We ran GGA-PBE on B2La (P6/mmm) (biaxially strained by +1.5% in the (11-20) plane) and found that its lowest ω_opt(Γ) (< 0 if imaginary) is 267.7 1/cm. When TiCoNiSi6 (P3m1) is calculated with LDA (remark: doubtful: the average over energy may be far from the value at the Fermi level itself, and can even change the other way), the DOS near EF (about ±0.2 eV) is 0.257 states/eV per atom. When Ge2HfSi6Ti3 (P2) is calculated with PET-OMAD-S (machine-learned potential), the volume per atom is 15 Å3/atom. We ran rev-vdW-DF2 on a two-dimensional (2D) nanosheet of Hf2S6Zr and found that its electron affinity is 5.4 eV.